BaIrSbO₆ [P312] by MACE-MPA-0 (machine-learned potential) => atomic volume 16 Å³/atom